Computed values

crystal, system, theory, interatomic distance of the newly created Si-Ge bond in the reaction product [Å], interatomic distance of the newly created Si-H bond in the reaction product [Å]
H-passivated Si(001)-(2×1), "reaction SiH2(g) + H* → SiH3* (insertion in a surface bond) at a surface Ge atom next to Si, surface supercell of 2.36 nm²", r2SCAN+rVV10, 2.37, 1.49